Computed values

- (305)[010] STGB in C11b WSi2: PBEsol (remark: not checked against measurements; a lower structure may exist) EGB 2.070 J m⁻²
- scandium aluminum nitride ScAl7N8 (Cm, #8), substitutional W on the Sc site, an ordered alloy: DD-RSH-CAM PL FWHM (300 K, electron capture, initial charge +2) 0.67 eV
- pristine β-Si3N4(0001), surface N atom (bonded to H and 2 Si; 0.3 Å below the adsorbate-free surface's top heavy atom) beside reacted H2O (split into OH (on Si) and H (on N)), coverage 0.67 per nm²: HSE06 ΔSCF on r²SCAN+rVV10 geometries (remark: its lab check passed, but had no case like this; the surface is metastable, as it has a lower form; other products may be lower) BE(N 1s) relative to E_vac of the surface prior to adsorption (single-line experimental calibration) 403.42 eV, ΔBE(N 1s) vs. the substrate peak 0.76 eV
- breakdown of Mo(CO)(NO) already adsorbed on molybdenum (321) into Mo(CO)* and NO*: harmonic transition-state theory on r²SCAN+rVV10//rev-vdW-DF2 (remark: the same calculation in rev-vdW-DF2 missed its lab check on barriers) decadic logarithm of the forward rate coefficient in s⁻¹ at 200 °C 6.5, decadic logarithm of the forward rate coefficient in s⁻¹ at 300 °C 7.7, decadic logarithm of the forward rate coefficient in s⁻¹ at 400 °C 8.5, log₁₀(k_−1/s⁻¹), reverse step, per site with θ = 1 for each reacting adsorbate, T = 300 °C 10.5
- gas-phase reaction La(OMe)3 → LaH(OMe)2 + HCHO: ωB97M(2)//PBE0-D3(BJ) (remark: not checked against measurements; the saddle lies below the separated products; a lower saddle may have been missed) one-step enthalpic barrier at 298 K 194.0 kJ mol⁻¹
- nitrogen vacancy (V_N) in the vicinity of the Si4O5N2/Si(001) interface, 0.4 Å into the amorphous Si4O5N2 from interface 1, at a site bonded to 3 Si: HSE06 (remark: one site in one model; one charge is only metastable; this method missed its lab check; includes rebonding) ΔQ = (Σ mi ΔR_i²)^½ between charge states 0 and -1 12.1 amu^½ Å
- bare m-ZrO2(-111) surface, ligand transfer O* + SOCl2 → O-SOCl* + Cl*, which hands Cl to a top Zr atom (originally bonded to 6 O), 1.33 nm² cell: r²SCAN+rVV10 (remark: not checked against measurements) ΔE_ads before reaction (negative if bound) -1.23 eV
- a free-standing (111) film of 5 cation layers cut from monoclinic (P21/c) HfO2, at -3% biaxial strain, bare: one-shot HSE06 on r²SCAN+rVV10 orbitals and geometries (remark: this method missed its lab check; the k-mesh can miss a band edge) IP (bulk VBM, average of both sides) 8.37 eV
- tetragonal (P42/nmc) Hf0.5Zr0.5O2:Sc with Sc at a cation-site fraction of 6.25% and compensating V_O at an O-site fraction of 1.56%, clamped to the polar phase's (111) plane at -3% biaxial strain, in its own lowest orientation, one quasi-random Hf15Zr15Sc2O63 cell: r²SCAN+rVV10 (remark: the tetragonal cell is distorted, and is tetragonal only on average) effective coordination number (ECN) of O 3.3, average length of bonds to O 2.127 Å
- InGaZnO4 in a low-density amorphous state at 5.24 g/cm³, O atom (bonded to 1 In and 2 Zn; 3.70 Å from the defect) at an O vacancy (charge 0; the missing O was bonded to 1 In and 3 Zn; nearest metals Zn at 1.8 Å, In at 1.9 Å, Zn at 2.3 Å and Zn at 2.7 Å): r2SCAN (remark: not checked against measurements; a learned potential made the glass; with the core hole its sign may differ) initial-state ΔBE(O 1s) vs. the O mean in the defect-free film -0.38 eV, ΔEB(O 1s, initial state) with respect to the same site in the defect-free cell 0.19 eV
- AlN(10-10) clean surface, reaction Zn (adatom) + Al (top layer) → Zn (top layer) + Al (adatom) (an adatom's exchange into the top layer), 1.23 nm² cell: RPBE//r²SCAN+rVV10 (remark: not checked against measurements) ΔE_rxn 1.63 eV
- single gas-phase pair of neutral Kr and Hf atoms, lowest electronic state found, relative to the separate atoms: scalar-relativistic Hartree-Fock (remark: not checked against measurements) pair interaction energy at an interatomic distance of 0.35 Å 8853.0 eV, pair interaction energy at an interatomic distance of 0.4 Å 6039.0 eV, pair interaction energy at an interatomic distance of 0.45 Å 4259.5 eV, pair interaction energy at an interatomic distance of 0.5 Å 3065.8 eV, pair interaction energy at an interatomic distance of 0.6 Å 1608.0 eV, pair interaction energy at an interatomic distance of 0.7 Å 900.4 eV
- gas-phase reaction TiCp2(OiPr)2 → TiCp2(OH)(OiPr) + propene: transition-state theory on ωB97M-V//PBE0-D3(BJ) (remark: not checked against measurements) log10 of the high-pressure-limit rate constant in s⁻¹ at 200 °C -15.1, log10 of the high-pressure-limit rate constant in s⁻¹ at 300 °C -10.1, log10 of the high-pressure-limit rate constant in s⁻¹ at 400 °C -6.5
- Cl-covered Si(001)-2×1, reaction GeH4(g) + Cl* → GeH3* + HCl(g) (exchange with a surface group; the two bonds swap partners) at a surface Ge atom next to Si, 2.36 nm² cell: r²SCAN+rVV10 zero-point vibrational contribution to the activation energy out of the adsorbed precursor state -0.06 eV, change in the transition-state energy on including ZPE, versus separated reactants -0.03 eV, ZPE contribution to the adsorption energy of the precursor state before reaction 0.03 eV, zero-point energy correction to the reaction energy from the separated reactants to the separated products -0.01 eV
- Cl at the Σ5 (210)[001] symmetric tilt grain boundary of Ir (fcc), substituting for Ir, 6.05 solute atoms per nm²: LAK + Landauer transport (remark: the same calculation in r2SCAN missed its lab check on pure metals' clean boundaries) increase in resistance-area product over the clean boundary 0.359 fΩ m², AR 0.846 fΩ m², mean probability of electron backscattering at the interface 63.1 %, Landauer conductance per unit area 0.7458 ×10¹⁵ S/m²
- a-SiO2 slab with 4.1 surface OH per nm², reaction [CHO2]* + MoO2Cl2 → Cl* + [CHO2]MoO2Cl at a full inhibitor layer of HCOOH (bound by HCOOH + OH* → CHO2* + H2O; 4.1 per nm²), 1.45 nm² cell, gas at 10 Pa: transition-state theory on optB88-vdW//r²SCAN+rVV10 (remark: not checked against measurements; an unconfirmed saddle; one patch of a glass that a learned potential made; the slab has a lower form; with estimated vibrations) Arrhenius Ea of the reaction from the adsorbed state at 400 °C 1.84 eV, log10 of the rate constant from the adsorbed state in s⁻¹ at 400 °C -1.4, log10(k_−1/s⁻¹) for the reverse step at 400 °C 4.3, log10 of the reaction probability at 400 °C -11.6